Simulation summary

[harmonic transition-state theory on rev-vdW-DF2] reaction RhCp(CO)* → Rh(CO)* + (Cp)* on Rh(100) (remark: this method missed its lab check on barriers): log10 of the backward rate constant in s⁻¹ (300 °C, per site at unit coverages) = 5.1